Computed values

monoclinic Ag4Ge2HgS7 in Cc, monoclinic; r2SCAN+rVV10; ΔEf -0.3 eV per atom
MgHf2In3 in Cmmm; PET-OMAD-S (machine-learned potential); ΔEf -0.2 eV per atom
tetragonal AlCuPdZn in P4mm, tetragonal; DFT-HSE06; density of states within about 0.4 eV of the Fermi energy 0.218 states/eV per atom
PtAl8 in I4/mmm; DFT-r2SCAN; density of states within about 0.4 eV of the Fermi energy 0.360 states/eV per atom